rev-vdW-DF2 run on cyclo[C(CH2CH3)CH2CH2CH2CH] adsorbed on Rh(211) finished: minimum adsorbate–surface C–Rh distance = 2.14 Å, minimum adsorbate–surface H–Rh distance = 1.98 Å, largest C-C bond length inside the adsorbate = 1.54 Å, C–H bond distance in the adsorbate = 1.14 Å